First-principles data

BiSnSbO₆ [P3̄1c], H interstitial defect, at the allowed chemical potentials that minimize its formation energy; r2SCAN with HSE06 band edges; formation energy with Fermi level in mid gap: 0.24 eV
CaFeGaO₄(001) [Cmcm], terminated by a half layer of CaO₂ over FeGaO₂, CaO₂, FeGaO₂, CaO₂, FeGaO₂, CaO₂ and FeGaO₂; r2SCAN+U; filled surface states above valence top: 0.18 eV; empty surface states below conduction bottom: 0.66 eV; tensile surface stress averaged over directions: 1.0 N/m
C10H12Cl2CuN4O2 [P-1]; r2SCAN+rVV10; volume: 10.4 Å³/atom
ZnInAsTe(011̄8) [R3m], terminated by a half layer of InAs over ZnTe, from the bulk band edges; HSE06 hybrid DFT; ionization potential: 5.40 eV
Mg₂SiO₄ [Cmc2₁], Mg vacancy defect, Wyckoff position 4a (0, 0.36, 0.17); r2SCAN with HSE06 band edges; transition level above valence band (-1/-2): 2.02 eV; transition level below conduction band (-1/-2): 4.72 eV
HgGeTe(0001) [P3m1], terminated by Te over Ge; r2SCAN+rVV10; work function: 4.75 eV
Zr₂WO₄(PO₄)₂ [Pbcn], Zr self-interstitial; r2SCAN with HSE06 band edges (remark: further charges may be stable); emission width at 300 K (hole capture at charge +3): 0.71 eV
Sr₂ZnP₂ [Cmc2₁], Sr vacancy defect, Wyckoff position 4a (0, 0.03, 0); r2SCAN+rVV10 with HSE06 band edges; transition level above valence band (+2/-2): 0.25 eV; transition level below conduction band (+2/-2): 1.29 eV